{"formula": "Hg2SSe", "sg": "P-4m2", "case": "-0.5% uniaxial strain along [001]", "xc": "WC", "calculated band gap [eV]": 0.00}
{"formula": "MoReS₄", "sg": "Pm, No. 6", "case": "under uniaxial strain of -1% in the [100] direction", "xc": "PW91", "calculated band gap [eV]": 0.00}
{"formula": "BaCu₂O₂", "sg": "I4₁/amd, No. 141", "case": "-4.5% biaxial (100) strain at constant perpendicular cell length", "xc": "mBJ", "calculated band gap [eV]": 1.35}
{"formula": "Tl3AsSe3", "sg": "R3m", "xc": "DFT (PBEsol)", "calculated band gap [eV]": 0.28, "measured": "band gap 1.3 eV"}